Simulation summary

r²SCAN+rVV10 gives HfTlPS$_5$ [P-1, triclinic] an elastic stiffness C45 of -3.2 GPa, an elastic stiffness C46 of 1.6 GPa and an elastic stiffness C56 of -1.0 GPa. r²SCAN+rVV10 gives FeFr$_2$Se$_2$ [Ibam, orthorhombic] a total magnetic moment per atom of 0.80 μB per atom. r²SCAN+rVV10 predicts that Ti$_4$BaTe$_8$ [R-3m, rhombohedral] has a Fermi-level DOS including spin-orbit effects of 0.58 per eV per atom. r²SCAN predicts that In$_3$AgPt$_{12}$ [P4/mmm, tetragonal] has a Pt 5d projected DOS at the Fermi level (states/eV per Pt atom) of 1.01, an Ag 4d projected DOS at the Fermi level (states/eV per Ag atom) of 0.27, an In 5s projected DOS at the Fermi level (states/eV per In atom) of 0.20 and an In 5p projected DOS at the Fermi level (states/eV per In atom) of 0.12. r²SCAN+rVV10 predicts that PtTe [P4$_2$/mmc, tetragonal] has a real dielectric function ε$_1$(633 nm) of 22 and an imaginary part of the relative permittivity at 633 nm of 12. r²SCAN+rVV10 predicts that C$_6$H$_{18}$ClN$_3$O$_7$S [P31c, trigonal] has a bulk modulus B of 32 GPa. r²SCAN predicts that SnRhNi$_2$ [C2/m, monoclinic] has a total magnetic moment per atom of 0.23 μB per atom. r²SCAN gives La3PdO [Pnma] an atomic volume of 24.7 Å3/atom.